First-principles data

compound; symmetry; functional; result
Mn3Ni3Te2O16; Cm, #8; r²SCAN+U; "mean Bader basin volume (Ni) 8.0 Å³; mean Bader basin volume (Mn) 6.7 Å³; mean Bader basin volume (Te) 8.8 Å³; mean Bader basin volume (O) 12.5 Å³"
Ga2Co5Ti; I4/mmm, #139; DFT-r2SCAN; "mean Bader basin volume (Ti) 8.9 Å³; mean Bader basin volume (Co) 12.4 Å³; mean Bader basin volume (Ga) 12.4 Å³"
Al2Au4MgSc; R-3m, #166; DFT-r2SCAN; "mean Bader basin volume (Sc) 10.3 Å³; mean Bader basin volume (Mg) 5.3 Å³; mean Bader basin volume (Au) 25.8 Å³; mean Bader basin volume (Al) 9.2 Å³"
Mn2WHf; P4/mmm, #123; DFT-r2SCAN; "mean Bader basin volume (Hf) 13.4 Å³; mean Bader basin volume (W) 16.2 Å³; mean Bader basin volume (Mn) 13.7 Å³"
Sn2SrBa2As4; C2/m, #12; r²SCAN+rVV10; "mean Bader basin volume (Ba) 30.0 Å³; mean Bader basin volume (Sr) 19.9 Å³; mean Bader basin volume (Sn) 25.9 Å³; mean Bader basin volume (As) 36.0 Å³"
WTa2O6; P4_2/mnm, #136; r²SCAN+U; "mean Bader basin volume (Ta) 9.2 Å³; mean Bader basin volume (W) 13.6 Å³; mean Bader basin volume (O) 12.5 Å³"
gamma-CuTi-type AgZr; -; DFT-r2SCAN; "mean Bader basin volume (Zr) 18.2 Å³; mean Bader basin volume (Ag) 21.2 Å³"
Y8SiSe3S3; R-3m, #166; DFT-r2SCAN; "mean Bader basin volume (Y) 18.7 Å³; mean Bader basin volume (Si) 32.0 Å³; mean Bader basin volume (Se) 32.0 Å³; mean Bader basin volume (S) 27.9 Å³"
Al4Ir5Zr; P4/mmm, #123; DFT-r2SCAN; "mean Bader basin volume (Zr) 12.5 Å³; mean Bader basin volume (Ir) 22.6 Å³; mean Bader basin volume (Al) 4.2 Å³"
Cu2CeLa3O8; P4mm, #99; r²SCAN+U; "mean Bader basin volume (La) 17.7 Å³; mean Bader basin volume (Ce) 15.8 Å³; mean Bader basin volume (Cu) 12.7 Å³; mean Bader basin volume (O) 12.7 Å³"
CsHI3; P-1, #2; r²SCAN+rVV10; "mean Bader basin volume (Cs) 39.8 Å³; mean Bader basin volume (H) 5.8 Å³; mean Bader basin volume (I) 50.7 Å³"
Pt2ZrSc; Amm2, #38; DFT-r2SCAN; "mean Bader basin volume (Sc) 10.5 Å³; mean Bader basin volume (Zr) 13.6 Å³; mean Bader basin volume (Pt) 25.7 Å³"
Sr2CdBiSb; Cmc21; r²SCAN+rVV10; "mean Bader basin volume (Sr) 21.6 Å³; mean Bader basin volume (Cd) 26.0 Å³; mean Bader basin volume (Bi) 53.6 Å³; mean Bader basin volume (Sb) 46.7 Å³"
Nb4AuP2S20; C2/c, #15; r²SCAN+rVV10; "mean Bader basin volume (Au) 28.8 Å³; mean Bader basin volume (Nb) 12.0 Å³; mean Bader basin volume (P) 9.6 Å³; mean Bader basin volume (S) 25.4 Å³"
C10H14Cu2I2N4Se2; P21/c; r²SCAN+rVV10; "mean Bader basin volume (Cu) 14.9 Å³; mean Bader basin volume (C) 9.1 Å³; mean Bader basin volume (N) 10.7 Å³; mean Bader basin volume (H) 6.0 Å³; mean Bader basin volume (Se) 27.8 Å³; mean Bader basin volume (I) 46.8 Å³"
TiZr2C2; C2/m, #12; DFT-r2SCAN; "mean Bader basin volume (Zr) 14.6 Å³; mean Bader basin volume (Ti) 13.8 Å³; mean Bader basin volume (C) 14.9 Å³"